Simulation summary

[r2SCAN meta-GGA] IrCuGeS4 in Imma, orthorhombic, neutral Cu-site vacancy (VCu), 28 atoms/cell: average nearest-neighbor outward relaxation at the defect site = 0.001 Å, largest host-atom relaxation distance = 0.079 Å
[r2SCAN meta-GGA] NbTi2CN2 in I4mm, tetragonal, neutral N-site vacancy (VN) (next to 4 Nb and 2 Ti), 54 atoms/cell: average nearest-neighbor outward relaxation at the defect site = -0.036 Å, largest host-atom relaxation distance = 0.071 Å
[r2SCAN meta-GGA] Fe3Ca3Si2SbO14 in P321, trigonal, neutral Si-site vacancy (VSi), 46 atoms/cell (remark: not the ground state; doubtful): average nearest-neighbor outward relaxation at the defect site = 0.250 Å, largest host-atom relaxation distance = 0.582 Å
[r2SCAN meta-GGA] BiAuO2 in C2/m, monoclinic, neutral Bi-site vacancy (VBi), 32 atoms/cell: average nearest-neighbor outward relaxation at the defect site = 0.271 Å, largest host-atom relaxation distance = 1.128 Å
[r2SCAN meta-GGA] InAu3Zr4 in P4/mmm, tetragonal, neutral antisite In on the Zr sublattice (InZr), 32 atoms/cell: average nearest-neighbor outward relaxation at the defect site = 0.021 Å, largest host-atom relaxation distance = 0.127 Å
[r2SCAN meta-GGA] ordered Sn0.25Ge0.625Si0.125 in Pmm2, orthorhombic, neutral antisite Sn on the Ge sublattice (SnGe) (site 1 of 5), 32 atoms/cell: average nearest-neighbor outward relaxation at the defect site = 0.119 Å, largest host-atom relaxation distance = 0.126 Å
[r2SCAN meta-GGA] Al8Cu4La in Immm, orthorhombic, neutral antisite La on the Al sublattice (LaAl) (site 2 of 4), 26 atoms/cell: average nearest-neighbor outward relaxation at the defect site = 0.106 Å, largest host-atom relaxation distance = 0.208 Å
[r2SCAN meta-GGA] Fe12B5Si in Immm, orthorhombic, neutral antisite B on the Fe sublattice (BFe) (3-fold site), 36 atoms/cell: average nearest-neighbor outward relaxation at the defect site = -0.059 Å, largest host-atom relaxation distance = 0.172 Å